DFT (PBEsol) run on TiPtO4 (I41md) finished: mean electron mass = 0.95 m_e